{"formula": "single F-for-O substitution in a low-density model of amorphous InGaZnO4 at 4.75 g/cm³", "xc": "HSE06 (relaxed in HSE06)", "remark": "a learned potential made the glass; not checked against measurements", "standard deviation over sites of the Fermi level, counted upwards from the conduction band minimum, at which the ion takes two electrons and parts into a neutral O vacancy and a distant ion (charge +1) [eV]": 0.25}
{"formula": "Cl on O's site in amorphous Ga-Zn oxide (Ga:Zn = 5:1)", "xc": "DFT-HSE06", "remark": "a learned potential made the glass; not checked against measurements", "standard deviation over sites of the Fermi level, counted upwards from the conduction band minimum, at which the ion takes two electrons and parts into a neutral O vacancy and a distant ion (charge +1) [eV]": 0.34}
{"formula": "amorphous indium zinc oxide (2:1 In:Zn) with one O replaced by F", "xc": "DFT-HSE06", "remark": "a learned potential made the glass; not checked against measurements; the sites that gave a value needn't be typical; some of the neutral vacancies are shallow in r2SCAN, and may ionise in a larger cell", "standard deviation over sites of the Fermi level, counted upwards from the conduction band minimum, at which the ion takes two electrons and parts into a neutral O vacancy and a distant ion (charge +1) [eV]": 0.27}
{"formula": "Cl on O's site in amorphous In-Ga-Zn oxide (In:Ga:Zn = 1:3:6)", "xc": "DD-PBE0", "remark": "a learned potential made the glass; not checked against measurements; some of the neutral vacancies are shallow in r2SCAN, and may ionise in a larger cell", "standard deviation over sites of the Fermi level, counted upwards from the conduction band minimum, at which the ion takes two electrons and parts into a neutral O vacancy and a distant ion (charge +1) [eV]": 0.37}
{"formula": "F on O's site in amorphous In-Ga-Zn oxide (In:Ga:Zn = 4:2:3)", "xc": "HISS", "remark": "a learned potential made the glass; not checked against measurements; some of the neutral vacancies are shallow in r2SCAN, and may ionise in a larger cell", "standard deviation over sites of the Fermi level, counted upwards from the conduction band minimum, at which the ion takes two electrons and parts into a neutral O vacancy and a distant ion (charge +1) [eV]": 0.16}
{"formula": "chlorine-on-oxygen substitutional defect in amorphous indium-gallium-zinc oxide (In:Ga:Zn molar ratio of 3:1:1)", "xc": "HISS", "remark": "a learned potential made the glass; not checked against measurements; some of the neutral vacancies are shallow in r2SCAN, and may ionise in a larger cell", "standard deviation over sites of the Fermi level, counted upwards from the conduction band minimum, at which the ion takes two electrons and parts into a neutral O vacancy and a distant ion (charge +1) [eV]": 0.38}